Within r2SCAN, Hf₂Pd₂Cu₂InGa [#115] is found to have a real relative permittivity (n² − k²) at 633 nm of -3.6 and an imaginary part of the dielectric function at 633 nm of 16.